DFT results

Crystal	Case	Method	Remark	Result
InGaZnO4 (amorphous, low density, 5.24 g/cm³)	O atom (of a hydroxyl; neighbours Zn at 1.95 Å (which has 4 O), Zn at 2.07 Å (4 O), In at 2.35 Å (6 O); H at 0.969 Å; 0.97 Å from the defect) at interstitial H (charge +1; as a hydroxyl; nearest metals Zn at 2.4 Å, Zn at 2.5 Å, In at 2.7 Å, Ga at 3.5 Å and In at 3.6 Å), 1 eV broadening, energies calibrated against the measured ZnO peak	LAK with a full core hole on r2SCAN geometries	not checked against measurements; a learned potential made the glass	peak cross-section of the O K-edge absorption (1st of 2 peaks) 1.18 Mb; peak cross-section of the O K-edge absorption (2nd of 2 peaks) 1.12 Mb
SiH2(NEt2)2 adsorbed on amorphous SiO2 with 4.1 Si-CH3 per nm²	adsorbed as the whole molecule, 0.69 per square nanometre	r2SCAN+rVV10	not checked against measurements; one small patch, and a learned potential made the glass	adsorption energy (negative if bound) -0.72 eV